Calculated properties

We ran r2SCAN's bands fitted to HSE06's (with spin-orbit coupling) on CdSnTe2 (I-42d, No. 122) (temperature: 300, bands: hse06, doping: 20) and found that its bandgap of the input band structure (HSE06 with spin-orbit coupling, negative if the bands overlap) is 0.54 eV.
We ran r2SCAN's bands fitted to HSE06's (with spin-orbit coupling) on Cs2Te (Pnma, No. 62) (temperature: 600, bands: hse06, doping: 21) and found that its bandgap of the input band structure (HSE06 with spin-orbit coupling, negative if the bands overlap) is 2.51 eV.
We ran r2SCAN's bands fitted to HSE06's (with spin-orbit coupling) on BaBiKO7U (Imma, No. 74) (temperature: 900, bands: hse06, doping: 19) and found that its bandgap of the input band structure (HSE06 with spin-orbit coupling, negative if the bands overlap) is 2.56 eV.
We ran r2SCAN's bands fitted to HSE06's (with spin-orbit coupling) on hexagonal GeSb2Te4 (R-3m) (temperature: 600, bands: hse06, doping: 20) and found that its bandgap of the input band structure (HSE06 with spin-orbit coupling, negative if the bands overlap) is 0.21 eV.